Simulation summary

When the gas-phase reaction GeMe3(OEt) → GeMe2(OEt) + Me is calculated with a collision-limit estimate on r²SCAN-D4//PBE0-D3(BJ) (remark: not checked against measurements), the upper bound on log10(k∞/s⁻¹) at 200 °C is -15.0, the upper bound on log10(k∞/s⁻¹) at 300 °C is -9.1 and the upper bound on log10(k∞/s⁻¹) at 400 °C is -5.0.
We ran RPBE on rescaled r²SCAN geometries on O trapped at a vacancy of Hf in HfN [Fm-3m] (O next to 3 Hf and 4 N, including the vacancy's formation, O taken from O2 gas, removed Hf referred to the pure element) (remark: not checked against measurements; a site further from the vacancy may bind it more) and found that its dissolution energy neglecting zero-point vibrations is 0.75 eV and its ZPE-corrected solution energy (ZPE from r2SCAN) is 0.82 eV.